Calculated properties

Task: estimate the HSE03 result for AlInPSb (space group No. 25) (at 1.5 GPa).
Answer: calculated band gap 0.77 eV